AM05 gives the (10-10) facet of Zr2Si (dizirconium silicide) in P-62m (19.0-Å-thick slab) an electron work function of 2.96 eV.
HISS gives ZnBa2AsSb(100) surface in P2_1/m (14.9-Å-thick slab) an electron affinity of 2.33 eV.
MACE-MPA-0 (machine-learned potential) gives Hg3Zn2Te5 in I-4m2 an elastic tensor component C44 of 22.15 GPa, a Poisson's ratio (Voigt–Reuss–Hill average) of 0.316, a polycrystalline longitudinal elastic wave velocity vl of 2.966 km s⁻¹, a polycrystalline transverse sound velocity of 1.538 km s⁻¹ and a Debye characteristic temperature from elastic data of 158.2 K.
r2SCAN predicts that Ga substituting for Al (site 9 of 9) in PtAgCuAl9 in P4mm (1 in 36) has a N(E) within ~0.4 eV of EF of 0.283 states/eV per atom.
optPBE-vdW predicts that Ti-site Mn (next to 1 Al, 12 Fe and 3 Ti) in AlFe8Ti3 in P3m1 (site fraction 1/9) (remark: doubtful) has a N(E) within ~0.4 eV of EF of 1.015 states/eV per atom, a spin polarization P close to the Fermi level of 1.46 %, a total magnetization of the cell of 37.88 μB and a highest spin magnetic moment among all atomic sites of 3.240 μB.
PET-OMat-S (machine-learned potential) predicts that Ti-site Zr (site 2 of 3) in Al2Ti5N3 in R-3m (site fraction 1/20) has a substitution energy of 0.45 eV.
BLYP predicts that TaMg2N3(110) surface in C2/c (14.9-Å-thick slab) (remark: doubtful: it includes the strain energy of another functional's geometry) has an E_surf of 1.27 J m⁻².
PET-OMat-S (machine-learned potential) gives Pt4Fe in I4/m a mean atomic volume of 15.0 Å³/atom.
PET-MAD-S 1.6+D3(BJ) (machine-learned potential) gives At (astatine) in Cmce (remark: doubtful: it relaxed to a cell whose proportions differ from the given one's by over 8%) a mean atomic volume of 45.8 Å³/atom.
HSE06 predicts that a neutral missing Nb atom in ZnRh3Nb2 in P4/mmm (24-atom supercell, referenced to the pure elements) (remark: doubtful: it includes the strain energy of another functional's geometry) has a formation energy E_f of 1.97 eV.
HSE06 gives PtCoWTiSi4 in Cm a N(E) within ~0.4 eV of EF of 0.346 states/eV per atom.
HSE06 predicts that Zn2CaRb2SeS3 in Cm has a bulk modulus K of 30 GPa.
LAK gives VLiF6(100) surface in C2/m (11.3-Å-thick slab) (remark: doubtful: it includes the strain energy of another functional's geometry) an E_surf of 0.17 J m⁻².
r2SCAN+rVV10 predicts that a neutral missing Nb atom in Co3IrNb2 in P6_3/mmc (36-atom supercell, referenced to the pure elements) (remark: doubtful: the cells may be in different spin or electronic states, so their differences needn't come from the stated change) has a formation energy E_f of 1.60 eV.
HISS gives Sn-site Bi in SnHfMg4O8 in F-43m (site fraction 1/4) a calculated highest occupied to lowest unoccupied eigenvalue gap of 1.830 eV, a total magnetization of the cell of 1 μB and a highest spin magnetic moment among all atomic sites of 0.193 μB.
r2SCAN predicts that NiMo4Ta5(101) surface in P4/mmm (9.4-Å-thick slab) has a N(E) within ~0.2 eV of EF of 0.930 states/eV per atom.